Calculated properties

At the HSE06 level, Zr on Zn's site in zinc-blende ZnS (F-43m) shows an emission FWHM at 300 K for hole capture in charge state +1 of 0.36 eV.
At the r2SCAN+rVV10 level, vacancy-compensated Y-doped Pca2₁ HfO2, Y on 12.5% of cation sites and vacancies on 3.12% of O sites (polar-phase (001) in-plane lattice, ε_∥ = 0%, this phase in its lowest-energy epitaxial orientation, single quasirandom Hf28Y4O62 supercell) (remark: not checked against measurements) shows an energy relative to the polar orthorhombic Pca2_1 film of 0.0 meV per formula unit.
According to G0W0@ωB97X-D3(BJ)//ωB97X-D3(BJ), gaseous Mo(C6H6)(CO) (name: (benzene)(carbonyl)molybdenum) (remark: not checked against measurements) has a binding energy of occupied level 1, counted from the highest, with levels of like energy grouped of 6.5 eV, a binding energy of occupied level 2, counted from the highest, with levels of like energy grouped of 6.8 eV, a binding energy of occupied level 3, counted from the highest, with levels of like energy grouped of 7.0 eV, a binding energy of occupied level 4, counted from the highest, with levels of like energy grouped of 10.4 eV, a binding energy of occupied level 5, counted from the highest, with levels of like energy grouped of 12.4 eV and a binding energy of occupied level 6, counted from the highest, with levels of like energy grouped of 13.9 eV.
According to HSE06 (relaxed in HSE06), interstitial O in non-crystalline Ga-Zn oxide of metal ratio Ga:Zn = 2:1 (remark: a learned potential made the glass; not checked against measurements, and a related check on crystals missed) has a standard deviation over sites of the effective correlation energy U of 0.44 eV.
At the PBEsol level, the band of the antisymmetric B-Cl stretch of Cl bonded to B (mixed with the skeletal bend at B bonded to two Cl and O; one mode per cell) at the reacting site after the step O-H* + BCl3 → O-BCl2* + HCl on hydroxylated (101) face of α-cristobalite SiO2 with 4.9 OH nm⁻² present as single silanols (lateral cell size 1.6 nm²) (remark: not checked against measurements; the product may have lower forms; rough, from few k-points) shows an I_IR per cell (in-plane, x + y) of 490 km/mol.
According to B3LYP-D4/C-PCM, the intermediate in the aqueous cleavage of the Si-O bond of Si(CH=CH2)(CH3)2-OSiH3 (a cluster model of a silylated oxide or low-k film) by HF2⁻ (3 further explicit waters, etchant at 1 mol/L, associative path; at this point: adduct) has a r(Si–O_leaving) of 1.908 Å, a Si–F distance to the incoming group of 1.906 Å and a bond angle between the newly attached and departing groups of 179 degrees.
At the r2SCAN+rVV10 level, a surface O atom (bonded to 3 Zr, and to Hf of the adsorbate; 1.3 Å below the adsorbate-free surface's top heavy atom) beside the adsorbed product of the step O-H* + O-HfCl3* → (O)2HfCl2* + HCl (earlier: HfCl4 binds at O-H and loses Cl as HCl) on hydroxylated monoclinic ZrO2(-111), with 4.5 bridging OH per nm² (coverage 0.75 per nm²) (remark: the product may have lower forms) shows a minimum O–Zr bond length of 2.14 Å, a d_max(O–Zr) of 2.25 Å and a surface–adsorbate O–Hf bond length of 2.29 Å.
At the DD-r2SCAN level, substitutional Si on the Hf site paired with substitutional Si on the Hf site in monoclinic HfO2 (No. 14) (most stable geometry for each charge state) (remark: not checked against measurements) shows a transition level (0/2-) above E_v of 5.43 eV, a pressure coefficient of the (0/-2) transition level relative to the valence band maximum of 31 meV/GPa and a pressure coefficient of E_C − ε(0/-2) of -23 meV/GPa.
According to PBEsol, the band of the rock of GeH3 bonded to Ge (mixed with the rock of GeH3 bonded to Si; 2 modes per cell) at the reacting site after the step Ge2H6(g) → GeH3* + GeH3* (at neighbouring atoms of two dimers in one row (bare Si and bare Ge)) on otherwise H-passivated Si(001)-(2×1) surface (lateral cell size 2.4 nm²) (remark: not checked against measurements; the product may have lower forms) has a per-cell infrared absorption intensity for light polarized normal to the surface of 0.7 km/mol.
According to RPBE, an adsorbed Mg monomer at a type-B step (triangular microfacet) on Pd(111) (remark: the same calculation in r2SCAN+rVV10 missed its lab check on barriers; the slab's magnetism may be an artefact) has an upper-terrace diffusion barrier (hopping) of 0.081 eV, an E_d for hopping along the lower side of the step edge of 0.233 eV, an activation energy for hopping down over the step edge, starting at the upper edge of 0.556 eV, an E_ES (hopping), descent saddle relative to terrace saddle of 0.533 eV, an E_ex for descent of the step (from the upper edge) of 0.244 eV and an Ehrlich–Schwoebel barrier for exchange (step-descent saddle energy minus terrace saddle energy) of 0.221 eV.
At the HSE06 level, F on O's site next to Zn on Al's site in α-Al2O3 (R-3c) (in its lowest form at each charge) (remark: not checked against measurements) shows a P_min (q = 0), lowest principal value of the elastic dipole tensor P_ij (P > 0 for expansion) of 7.3 eV, an intermediate principal elastic dipole component, charge 0 (sign convention: positive = expansive) of 10.2 eV and a largest principal value of the elastic dipole tensor in charge state 0 (positive for lattice expansion) of 11.8 eV.
At the G0W0@ωB97X-D3(BJ)//ωB97X-D3(BJ) level, gaseous BaCl (name: barium monochloride) (remark: not checked against measurements) shows a binding energy of occupied level 1, counted from the highest, with levels of like energy grouped of 5.1 eV, a binding energy of occupied level 2, counted from the highest, with levels of like energy grouped of 10.3 eV, a binding energy of occupied level 3, counted from the highest, with levels of like energy grouped of 10.7 eV and a binding energy of occupied level 4, counted from the highest, with levels of like energy grouped of 22.6 eV.